First-principles data

With HSE06-D3//r²SCAN+rVV10, we obtain for CF₂ on F-functionalized α-cristobalite SiO₂(101) (4.9 F per nm²) (coverage 0.61 × 10¹⁴ cm⁻², molecular state) (remark: not checked against measurements; at best metastable, as a reacted form is lower in r2SCAN+rVV10) an E_ad (negative values indicate attraction to the surface) of -0.20 eV.
Calculations on polar orthorhombic (Pca21) Hf0.5Zr0.5O2 with Ge on 6.25% of the cation sites ((001) film at +2% biaxial strain, one quasi-random Hf15Zr15Ge2O64 cell, uniform polarization reversal with the polar and spacer layers swapping roles) with r²SCAN+rVV10 yield a mean anion travel with respect to the cation sublattice of 0.409 Å and a path-averaged effective charge of an anion of -1.84 e.
With DFT-HSE06, we obtain for the V_{N}-Sn_{Ga} complex in gallium nitride (GaN) (net spin moment: 1 μB for charge +1, 0 μB for charge 0) (remark: such values missed their lab check) a free-to-bound emission linewidth at 0 K (hole capture in charge state 0) of 0.38 eV.
With DFT-PBEsol, we obtain for Ru_5 on monolayer h-BN (unreacted with the surface) (remark: the same calculation in r2SCAN+rVV10 missed its lab check) an energy of the heaped or upright form less the flat-lying form of -2.22 eV.
With r²SCAN on r²SCAN+rVV10 geometries, we obtain for intact adsorbed NO on clean Mo(110) (θ = 0.89 nm⁻²) a post-adsorption work function φ of 4.75 eV.
With HSE06 on r²SCAN geometries, we obtain for an O atom (bonded to 3 In and 1 Ga; 2.47 Å from the defect) at interstitial H (charge +1; as a hydroxyl; nearest metals In at 2.5 Å, In at 2.6 Å, In at 2.7 Å, In at 2.9 Å and In at 3.1 Å) in amorphous oxide with a metal composition of In:Ga:Zn = 10:1:1 (remark: such values missed their lab check; a learned potential made the glass; includes a lasting rearrangement of the glass) a ¹⁷O quadrupole coupling constant (C_Q) of 2.79 MHz.
With rev-vdW-DF2//r²SCAN+rVV10, we obtain for the reaction Br(g) → Br(surface) on initially clean Al(111) after adsorption of 7.3 Br atoms per nm² (0.83 nm^2 surface supercell) (remark: r2SCAN+rVV10 missed its lab check; a rebuilt layer, which a real surface needn't reach) a mean differential reaction energy over the range from zero to this coverage of -3.02 eV.
With r²SCAN+rVV10, we obtain for Zr(NEtMe)4 adsorbed on bare α-Al2O3(0001) (coverage 0.73 per nm², intact) a minimum Zr-O distance between adsorbate Zr and surface O of 2.39 Å, a minimum N-Al distance between adsorbate N and surface Al of 1.89 Å, a largest change in Zr–N bond distance upon adsorption of 0.313 Å, a largest change in C–N bond distance upon adsorption of 0.046 Å and a largest change in C–H bond distance upon adsorption of -0.019 Å.
Calculations on an O atom (in CO2; bonded to C, and to Si of the surface) of reacted CO2 (inserted into a surface Si-Si bond) on Si(100)-(2×1) with one OH and one H coadsorbed on each dimer in a non-alternating arrangement along the row (θ = 0.85 nm⁻²) with r²SCAN ΔSCF on r²SCAN+rVV10 geometries (remark: not checked against measurements; other products may be lower) yield an O 1s CLS vs. C-bonded O in gas-phase CO₂ of -4.83 eV, an O 1s CLS in the initial-state approximation, relative to O bonded to C in isolated CO₂ molecules of -1.40 eV and a final-state relaxation contribution to the O 1s chemical shift from oxygen bonded to carbon in the free CO₂ molecule of -3.43 eV.
With HSE06 on r²SCAN geometries, we obtain for a Ga atom (bonded to 4 O; 3.87 Å from the defect) (the lower in coupling of 2 such) at an O vacancy holding one H (charge +1; as H on metal; the missing O was bonded to 2 In and 1 Zn; nearest metals Zn at 1.8 Å, In at 2.1 Å, In at 2.1 Å, Ga at 3.3 Å and Zn at 3.5 Å) in a-InGaZnO₄ (cooling rate 3 K/ps) (remark: such values missed their lab check; a learned potential made the glass) a nuclear quadrupole coupling constant C_Q of ⁷¹Ga of -28.6 MHz.
Calculations on Cs single atom + V_Se(top) + V_Se(bottom), same column, in free-standing 1H-WSe₂ monolayer (as adsorbed) with r²SCAN+rVV10 (remark: this method missed its lab check) yield an out-of-plane distance from the center plane of the sheet of 3.76 Å.
With r²SCAN+rVV10, we obtain for the removal of one surface atom as IrF6(g) on initially bare Ir(111), after adsorbing 11.8 F per nm² (0.76 nm² cell) (remark: not checked against measurements; an upper bound) a lowest-energy removal cost among the sites examined, any ligands taken off the surface of 6.36 eV.
With ωB97M-V//ωB97X-D3(BJ), we obtain for the electron-attachment-induced cleavage of vapor-phase BBr₂ into neutral BBr and the atomic bromine anion (remark: not checked against measurements) a 0 K thermochemical threshold energy of -0.61 eV.
Calculations on the aqueous cleavage of the Si-O bond of Si(OPO(OH)2)(OSiH3)2-OSiH3 (a cluster model of SiO2) by H3PO4 (3 additional explicit H₂O, etchant at 1 mol L⁻¹, alternative pathway (associative) rather than the lowest found) with ωB97M-V/C-PCM//B3LYP-D4 (remark: this method missed its lab check) yield a Gibbs energy of activation at 25 °C taken as the largest increase from the reactants or any preceding minimum of 45.4 kJ/mol.
Calculations on the point defect Ru_{N} in TiTaN₂ in I4₁/amd, #141 (ordered alloy) with PBEsol on r²SCAN geometries (remark: not checked against measurements) yield a heat of solution of ruthenium (references: bulk Ru, N₂) of 7.32 eV.
Calculations on electron-impact cracking of TaF₅(OH₂) gas to TaF₅⁺ + H₂O + 2e⁻ with PBE0-D3(BJ)//ωB97X-D3(BJ) (remark: not checked against measurements) yield a 0 K thermochemical threshold energy of 14.10 eV.
With ωB97M-V//r²SCAN+rVV10, we obtain for atomic H adsorbed on bare hexagonal La2O3(0001) (θ = 0.83 nm⁻²) (remark: not checked against measurements) an E_ad (negative values indicate attraction to the surface) of -0.53 eV and an E_ad referenced to 0.5 H₂ of 1.82 eV.
Calculations on the gas-phase reaction CH3CH2CH2CH3 → 2 C2H5 with a collision-limit estimate on PBE0-D3(BJ) with Lindemann falloff (remark: not checked against measurements) yield an upper bound on the rate constant as log10(k/s⁻¹), 300 °C, 100 Pa N₂ of -11.4.
With DD-RSH-CAM, we obtain for the point defect Agᵢ in magnesium oxide (MgO) (remark: a lower state may be missing; the carriers may be the host's own; a charge may not be stable; a further charge may be stable; this method missed its lab check) a highest thermodynamically stable charge state of 3 e.
With r²SCAN+rVV10//rev-vdW-DF2, we obtain for the reaction CHCHCHCCH* → CHCHCHC* + CH* on Ni/Si-terminated NiSi(010) (axes b < a < c) (remark: not checked against measurements; the surface itself rearranges) a ΔE_rxn (species adsorbed separately) of -0.55 eV.
With ωB97M-V//ωB97X-D3(BJ), we obtain for Cl loss from ReO₃Cl⁺ to give ReO₃⁺ in the gas phase (remark: not checked against measurements) a dissociation energy (T = 0 K) of 2.88 eV.
Calculations on an O atom (bonded to 1 In and 3 Zn; 3.59 Å from the defect) at an O vacancy (charge 0; the missing O was bonded to 1 In and 3 Zn; nearest metals Zn at 1.7 Å, Zn at 1.9 Å, In at 2.2 Å, Zn at 2.4 Å and Zn at 3.1 Å) in amorphous In-Zn oxide (In:Zn = 1:3) with DFT-r2SCAN (remark: such values missed their lab check; a learned potential made the glass; it may ionize in a larger cell) yield a ¹⁷O quadrupole coupling constant (C_Q) of 2.24 MHz and a quadrupolar asymmetry parameter η_Q of 0.24.
With transition-state theory on optB88-vdW//r²SCAN+rVV10 (no better than guessing on published processes), we obtain for the initial uptake of tricarbonyl(2,3-dimethylbutadiene)ruthenium after the inhibitor trimethoxy(propyl)silane (100 Pa; a layer with a one-molecule gap in each cell wherever it stays) on bare ruthenium(0001) versus amorphous SiO₂, OH coverage 4.1 nm⁻² (under 10 Pa of precursor) (remark: r2SCAN+rVV10 missed its lab check on sticking probabilities; first steps on ideal surfaces, not a film's selectivity; one patch of a glass that a learned potential made; the slab has a lower form; this approach missed its lab check on selectivity; uptake on Ru(0001) is rough) a log10 of the relative uptake rate on Ru(0001) versus SiO₂ at 250 °C of 16.5 and a log10 of the relative uptake rate on Ru(0001) versus SiO₂ at 350 °C of 15.0.
With DFT-HSE06, we obtain for a Si vacancy near the interface of SiO2 on the polar faces of 4H-SiC (model 4) (in 4H-SiC at a depth of 3.8 Å from its C-face (0001̄) interface with SiO₂ (no. 2), 4 C in the site's first shell) (remark: one site in one model; the defect moves or rebonds away from this site; this method missed its lab check) a +2/+1 CTL referenced to the 4H-SiC VBM of 1.27 eV, a +2/+1 charge-transition level with respect to the 4H-SiC CBM, positive below it of 1.87 eV, a thermodynamic charge-state transition energy (+2/+1) measured from the valence band top of amorphous SiO₂ of 3.78 eV, a (+2/+1) charge transition level below the CBM of amorphous SiO₂ of 3.69 eV, a +1/0 CTL referenced to the 4H-SiC VBM of 2.00 eV and a +1/0 charge-transition level with respect to the 4H-SiC CBM, positive below it of 1.13 eV.